First-principles data

Calculations on an O atom (bonded to 4 Zn at 1.91 to 2.03 Å) in a-In-Zn-O (cation ratio In:Zn = 1:5) (defect-free, melt-quenched sample 3) with DFT (r2SCAN) (remark: such values missed their lab check; a learned potential made the glass) yield a ¹⁷O NMR quadrupolar coupling parameter C_Q of -2.62 MHz and a quadrupolar asymmetry parameter η_Q of 0.18.

With HSE06 on r2SCAN geometries, we obtain for an O atom (bonded to 3 Ga; 2.76 Å from the defect) at interstitial H (charge -1; as H on metal; nearest metals Zn at 1.6 Å, Zn at 1.7 Å, Ga at 3.3 Å, Zn at 3.4 Å and Zn at 3.5 Å) in a-Ga-Zn-O (cation ratio Ga:Zn = 1:5) (remark: such values missed their lab check; a learned potential made the glass; usually not the lowest form at this charge; includes a lasting rearrangement of the glass) a ¹⁷O NMR quadrupolar coupling parameter C_Q of 5.11 MHz.

With HSE06 on r2SCAN geometries, we obtain for an O atom (bonded to 3 Ga; 2.99 Å from the defect) (the lower in coupling of 2 such) at an O vacancy holding one H (charge +1; as H on metal; the missing O was bonded to 1 In and 2 Ga; nearest metals Ga at 2.0 Å, In at 2.1 Å, Ga at 3.0 Å, Ga at 3.1 Å and Ga at 3.6 Å) in a-In-Ga-O (cation ratio In:Ga = 1:5) (remark: such values missed their lab check; a learned potential made the glass) a ¹⁷O NMR quadrupolar coupling parameter C_Q of 5.25 MHz.

With HSE06 on r2SCAN geometries, we obtain for an O atom (neighbours Ga at 1.88 Å (which has 4 O), Ga at 1.90 Å (3 O), Zn at 2.03 Å (4 O), Ga at 2.21 Å (5 O); 2.71 Å from the defect) at interstitial H (charge -1; as H on metal; nearest metals Ga at 1.5 Å, Ga at 2.7 Å, Ga at 2.8 Å, Ga at 3.2 Å and Zn at 3.4 Å) in a-Ga-Zn-O (cation ratio Ga:Zn = 5:1) (remark: such values missed their lab check; a learned potential made the glass; usually not the lowest form at this charge) a ¹⁷O NMR quadrupolar coupling parameter C_Q of -2.62 MHz and a quadrupolar asymmetry parameter η_Q of 0.86.

Calculations on an O atom (bonded to 1 Ga and 2 Zn at 1.82 to 1.98 Å) in amorphous InGaZnO_x (In/Ga/Zn molar ratio 2/3/1) (defect-free, melt-quenched sample 5) with HSE06 on r2SCAN geometries (remark: such values missed their lab check; a learned potential made the glass) yield a ¹⁷O NMR quadrupolar coupling parameter C_Q of 5.60 MHz.

With LAK on r2SCAN geometries, we obtain for an O atom (bonded to 1 In and 2 Ga; 3.20 Å from the defect) at an O vacancy (charge +2; the missing O was bonded to 2 In and 1 Ga; nearest metals In at 2.3 Å, In at 2.4 Å, Ga at 3.3 Å, In at 3.4 Å and In at 3.6 Å) in amorphous In-Ga oxide (In:Ga = 1:1) (remark: such values missed their lab check; a learned potential made the glass) a ¹⁷O NMR quadrupolar coupling parameter C_Q of 3.97 MHz.

With DFT (r2SCAN), we obtain for an O atom (bonded to 3 In and 1 Ga at 1.89 to 2.34 Å) in amorphous InGaZnO_x (In/Ga/Zn molar ratio 4/1/1) (defect-free, melt-quenched sample 6) (remark: such values missed their lab check; a learned potential made the glass) a ¹⁷O NMR quadrupolar coupling parameter C_Q of -2.33 MHz and a quadrupolar asymmetry parameter η_Q of 0.68.

With DFT (r2SCAN), we obtain for an O atom (bonded to 2 In, 1 Ga and 1 Zn; 3.91 Å from the defect) at interstitial H (charge -1; as H on metal; nearest metals In at 1.8 Å, In at 2.3 Å, In at 2.7 Å, In at 3.0 Å and Ga at 3.2 Å) in amorphous InGaZnO_x (In/Ga/Zn molar ratio 3/1/1) (remark: such values missed their lab check; a learned potential made the glass; usually not the lowest form at this charge) a ¹⁷O NMR quadrupolar coupling parameter C_Q of 3.11 MHz and a quadrupolar asymmetry parameter η_Q of 0.52.

With DFT (r2SCAN), we obtain for an O atom (bonded to 2 In, 1 Ga and 1 Zn; to 2 In and 1 Ga without the defect; 3.73 Å from the defect) at an O vacancy with one H 4.0 Å away (charge +1; as H on metal; the missing O was bonded to 1 In and 2 Zn; the metals nearest to the vacant site are Zn at 1.8 Å, In at 2.2 Å, Zn at 2.3 Å, In at 2.8 Å and Ga at 3.1 Å) in amorphous InGaZnO4 quenched at 270 K/ps (remark: such values missed their lab check; a learned potential made the glass; includes a lasting rearrangement of the glass) a ¹⁷O NMR quadrupolar coupling parameter C_Q of 5.16 MHz and a quadrupolar asymmetry parameter η_Q of 0.44.

Calculations on an O atom (bonded to 2 Ga and 1 Zn; 3.72 Å from the defect) at an O vacancy with two H 2.2 and 4.7 Å away (charge +2; as one H on metal and a hydroxyl; the missing O was bonded to 2 In, 1 Ga and 1 Zn; the metals nearest to the vacant site are Zn at 2.0 Å, Ga at 2.1 Å, In at 2.5 Å, In at 2.9 Å and Ga at 3.2 Å) in amorphous InGaZnO_x (In/Ga/Zn molar ratio 1/2/1) with LAK on r2SCAN geometries (remark: such values missed their lab check; a learned potential made the glass) yield a ¹⁷O NMR quadrupolar coupling parameter C_Q of 5.09 MHz.

Calculations on an O atom (bonded to 1 In and 2 Zn at 1.98 to 2.07 Å) in amorphous In-Zn oxide (In:Zn = 1:2) (defect-free, quenched sample 4) with DFT (r2SCAN) (remark: such values missed their lab check; a learned potential made the glass) yield a ¹⁷O NMR quadrupolar coupling parameter C_Q of 3.56 MHz and a quadrupolar asymmetry parameter η_Q of 0.36.

Calculations on an O atom (bonded to 2 In and 1 Ga; 3.49 Å from the defect) at an O vacancy (charge +2; the missing O was bonded to 1 In and 2 Ga; nearest metals In at 1.8 Å, Ga at 2.2 Å, Ga at 2.5 Å, In at 3.2 Å and Ga at 3.5 Å) in amorphous In-Ga-Zn oxide (In:Ga:Zn = 1:4:1) with HSE06 on r2SCAN geometries (remark: such values missed their lab check; a learned potential made the glass; includes a lasting rearrangement of the glass) yield a ¹⁷O NMR quadrupolar coupling parameter C_Q of 5.56 MHz.

Calculations on an O atom (bonded to 4 Zn at 1.94 to 2.02 Å) in amorphous InGaZnO_x (In/Ga/Zn molar ratio 1/3/6) (defect-free, melt-quenched sample 7) with DFT (r2SCAN) (remark: such values missed their lab check; a learned potential made the glass) yield a ¹⁷O NMR quadrupolar coupling parameter C_Q of 2.31 MHz and a quadrupolar asymmetry parameter η_Q of 0.59.

Calculations on an O atom (bonded to 3 In and 1 Zn at 2.04 to 2.26 Å) in amorphous InGaZnO_x (In/Ga/Zn molar ratio 2/1/1) (defect-free, melt-quenched sample 8) with DFT (r2SCAN) (remark: such values missed their lab check; a learned potential made the glass) yield a ¹⁷O NMR quadrupolar coupling parameter C_Q of -3.54 MHz and a quadrupolar asymmetry parameter η_Q of 0.07.

Calculations on an O atom (bonded to 2 In and 2 Ga at 2.06 to 2.23 Å) in a-In-Ga-O (cation ratio In:Ga = 1:2) (defect-free, melt-quenched sample 5) with DFT (r2SCAN) (remark: such values missed their lab check; a learned potential made the glass) yield a ¹⁷O NMR quadrupolar coupling parameter C_Q of 2.44 MHz and a quadrupolar asymmetry parameter η_Q of 0.42.

Calculations on an O atom (bonded to 1 In, 2 Ga and 1 Zn; 4.00 Å from the defect) at an O vacancy holding two H (charge +2; as one H on metal and a hydroxyl; the missing O was bonded to 2 In and 1 Ga; nearest metals In at 2.0 Å, In at 2.1 Å, Ga at 2.8 Å, Ga at 3.0 Å and Ga at 3.4 Å) in amorphous InGaZnO_x (In/Ga/Zn molar ratio 3/2/1) with HSE06 on r2SCAN geometries (remark: such values missed their lab check; a learned potential made the glass) yield a ¹⁷O NMR quadrupolar coupling parameter C_Q of -3.61 MHz.